Calculated properties

At the PBEsol level, BiRbSeTe (space group R3m, no. 160) shows a ΔHf of -0.68 eV/atom. According to r²SCAN+D3(BJ), Br2H2I3In (space group P1, no. 1) has a CBM effective mass of 0.89 m0. At the r2SCAN level, BC8 Si (+3% axial strain along [001] at fixed cross-section) shows an energy relative to the unstrained structure of 9.919 meV atom⁻¹ and a stress along the uniaxial loading direction (positive for tension) of 5.697 GPa. At the PBEsol on HSE06 bands + SOC level, SrPtH4 (space group Immm) shows an electron mobility averaged over all directions at 300 K of 81.89 cm²/(V s).